Computed values

| Formula | Symmetry | System | Functional | Remark | Result |
|---|---|---|---|---|---|
| SrInAlTe₄ (strontium indium aluminum telluride) | - | (100)-cut slab, about 12 Å thick (on the ordered crystal's own axes) | v2-sregTM | - | calculated minimum direct energy gap 1.598 eV |
| CaBe2Ge2-type Pd₂Sb₂Sr | - | - | MS-B86bl | - | DOS near EF (about ±0.2 eV) 0.458 states/eV per atom |
| CoPSe | No. 29 | silicon-on-phosphorus substitution, 1 in 8 | MS0 | - | calculated largest energy gap near the Fermi level 1.189 eV; calculated energy of the lowest unoccupied state relative to the highest occupied state 0.000 eV |
| Ag₂Al₂CdHg₃S₈ | No. 5 | - | DFT (r2SCAN) | - | cell volume per atom 23.7 Å3/atom |
| WC-type CMo | - | chromium-on-molybdenum substitution, 1 in 18 | SOGGA | - | DOS near EF (about ±0.4 eV) 0.245 states/eV per atom |
| MgZnTe2 | Pna21 | (010) surface, 17.7 Å film | r²SCAN+D3(BJ)-ATM | - | calculated minimum direct energy gap 2.757 eV |
| monoclinic Ba₂O₄Ti | - | lutetium-on-titanium substitution, 1 in 4 | PBEsol+U | - | total spin magnetic moment of the cell 0.999 μB; highest spin moment of any atom 0.418 μB |
| Cr2WMoN4 | P-6m2 | (11-20) surface, 5.6 Å film | hybrid DFT (HSE06) | doubtful: it includes the strain energy of another functional's geometry | specific surface energy 1.86 J m⁻² |
| BaSrSi | F-43m | - | r²SCAN+SOC | doubtful | harmonic average of the effective mass of holes over crystal directions 0.656 m_e |
| Ni2B | Pnma | neutral Ni vacancy (15-fold site), 24-atom cell | DFT (r2SCAN) | - | average outward movement of the atoms coordinating the defect site 0.004 angstrom; largest host-atom relaxation distance 0.177 angstrom |
| Ir3Rh2 | I4/mmm | (110) surface, 7.6 Å film | r²SCAN+SOC | doubtful: it includes the strain energy of another functional's geometry | specific surface energy 3.00 J m⁻² |
| LiN₁₂Na₂Nb₃Sc₆ | No. 42 | - | sX-LDA | doubtful: it includes the strain energy of another functional's geometry | E_mix (ref. LiSc₂NbN₄ and NaSc₂NbN₄, both Fmm2) 0.089 meV/atom |